Calculated properties

1. rhombohedral ZnMg5 [R32], Ga(Zn), sublattice concentration 1/8: DFT-PBEsol energy of substitution -0.24 eV
2. 4H-niobium(IV) selenide [P-6m2], Al(Nb) (site 3 of 3), sublattice concentration 1/12: rVV10 energy of substitution 2.09 eV
3. orthorhombic AlGa4Au3Ca2 [C222], Sn(Ga) (site 2 of 3), sublattice concentration 1/12: MS-B86bl (remark: doubtful: it includes the strain energy of another functional's geometry) energy of substitution 0.22 eV
4. monoclinic Bi2PdLa [C2/m], Mg(Bi) (4-fold site), sublattice concentration 1/16: BEEF-vdW (remark: doubtful: it includes the strain energy of another functional's geometry) energy of substitution 0.04 eV
5. monoclinic Sn2AgAu7Sb2 [C2/m], Ge(Sn), sublattice concentration 1/8: DFT-PBEsol energy of substitution 0.33 eV
6. hexagonal AuNb2C [P63/mmc], B(C), sublattice concentration 1/8: DFT (LDA) (remark: doubtful: it includes the strain energy of another functional's geometry) energy of substitution 0.53 eV
7. rhombohedral MnSc3S6 [R3], Ti(Sc) (site 1 of 3), sublattice concentration 1/9: DFT-PBEsol energy of substitution 1.01 eV
8. HfS2, Se substituting for S in a sheet, 1 in 24: SCAN (remark: doubtful: it includes the strain energy of another functional's geometry) energy of substitution 0.47 eV
9. rhombohedral Zr2PS2 [R-3m], Cl(S), sublattice concentration 1/14: rVV10 energy of substitution -0.43 eV
10. rock-salt HfC [Fm-3m], Re substituting for Hf, 1 in 16: SOGGA energy of substitution 3.13 eV
11. K2HF [P4/mmm], Ba substituting for K (next to 4 F and 2 H), 1 in 16: DFT (LDA) (remark: doubtful: it includes the strain energy of another functional's geometry) energy of substitution 0.85 eV
12. tetragonal Zn4Cu4Hf [I4/mmm], Ga(Zn), sublattice concentration 1/12: DFT-r2SCAN energy of substitution -0.10 eV
13. orthorhombic Al7P6As [Imm2], Sn(Al) (site 1 of 4), sublattice concentration 1/14: BLYP (remark: doubtful: it includes the strain energy of another functional's geometry) energy of substitution 2.77 eV
14. wurtzite cadmium(II) telluride [P63mc], Ge(Te), sublattice concentration 1/18: r2SCAN+SOC (remark: doubtful: it includes the strain energy of another functional's geometry) energy of substitution 3.22 eV
15. tetragonal AlIn4PAs4 [I-4m2], Sn(In) (next to 2 As and 2 P), sublattice concentration 1/12: optB88-vdW (remark: doubtful: it includes the strain energy of another functional's geometry) energy of substitution 0.91 eV
16. tetragonal CuRb2F5 [P4/mmm], Cl(F) (5-fold site), sublattice concentration 1/20: DFT-PBEsol energy of substitution 1.76 eV